Calculated properties

Compound, Space group, System, Theory, γ_surf [J/m^2]
orthorhombic aluminium tantalate(010) surface, Pbcn, 16.9 Å film, PET-MAD-S 1.6 (machine-learned potential), 1.47